Calculated properties

With GGA-PBEsol, we obtain for neutral antisite antimony on the arsenic sublattice (site 4 of 4) in Ga₃Al₂As₄Sb (R3m) (30-atom cell) a calculated gap between the highest occupied and lowest unoccupied levels of 0.071 eV.
With GGA-PBE, we obtain for N substituting for O (next to 1 W) in WMoO6 (P4mm) (4.17% N) a calculated gap between the highest occupied and lowest unoccupied levels of 0.000 eV.
With AM05, we obtain for silicon on the arsenic site (next to 1 Ga and 3 In) in CuPt-ordered InGaAs₂ (1 in 14) a calculated gap between the highest occupied and lowest unoccupied levels of 0.000 eV.
Calculations on a neutral missing indium atom (site 2 of 4) in In₄GaP₂As₃ (Cm) (30-atom cell) with GGA-PBE (remark: doubtful: the moment doesn't fit the electron count, so bands are partly filled on this k-mesh) yield a calculated gap between the highest occupied and lowest unoccupied levels of 0.000 eV.
Calculations on neutral antisite germanium on the zinc sublattice in a sheet of ZnGeCl₆ (32-atom cell) with HSE03 yield a calculated gap between the highest occupied and lowest unoccupied levels of 2.402 eV.
Calculations on Ga3Al3As2Sb4 (P1) with PW91 yield a calculated gap between the highest occupied and lowest unoccupied levels of 0.000 eV.
Calculations on zinc on the aluminum site (site 1 of 2) in B₃Al₂P₅ (Cm) (1 in 6) with HSE06 yield a calculated gap between the highest occupied and lowest unoccupied levels of 0.000 eV.
With MS2, we obtain for a neutral missing indium atom (next to 4 As) in In₂Ga₄As₅Sb (P3m1) (36-atom cell) (remark: doubtful: the moment doesn't fit the electron count, so bands are partly filled on this k-mesh) a calculated gap between the highest occupied and lowest unoccupied levels of 0.000 eV.
With PBE0, we obtain for Li2VAlO4 (Pmmn) a calculated gap between the highest occupied and lowest unoccupied levels of 3.457 eV and a maximum site-projected spin moment of 1.462 Bohr magnetons.
Calculations on a neutral missing arsenic atom (4-fold site) in rubidium zinc arsenide RbZn₄As₃ (P4/mmm) (32-atom cell) with GGA-PBEsol (remark: doubtful: the moment doesn't fit the electron count, so bands are partly filled on this k-mesh) yield a calculated gap between the highest occupied and lowest unoccupied levels of 0.000 eV.
Calculations on a neutral missing tellurium atom (site 1 of 4) in SnGe₄STe₄ (Cm) (30-atom cell) with GGA-PBE yield a calculated gap between the highest occupied and lowest unoccupied levels of 0.021 eV.
With r²SCAN, we obtain for bismuth on the antimony site (site 1 of 3) in In₂AsSb (P3m1) (1 in 9) a calculated gap between the highest occupied and lowest unoccupied levels of 0.000 eV.
Calculations on potassium tetraselenoantimonate (K₃SbSe₄) (R3c) with HSE06@PBE yield a calculated gap between the highest occupied and lowest unoccupied levels of 2.342 eV.
Calculations on oxygen on the nitrogen site in Ga₂NP (P4̄m2) (1 in 8) with PBE+D3 yield a calculated gap between the highest occupied and lowest unoccupied levels of 0.000 eV.
With mBJ, we obtain for tellurium on the antimony site in indium antimonide (InSb) (1 in 16) a calculated gap between the highest occupied and lowest unoccupied levels of 0.000 eV.
With HSE06, we obtain for nitrogen on the oxygen site (site 2 of 3) in TiGe₃O₈ (C2/m) (12.5% N) a calculated gap between the highest occupied and lowest unoccupied levels of 2.893 eV, a M_tot per cell of 1 Bohr magnetons and a maximum site-projected spin moment of 0.636 Bohr magnetons.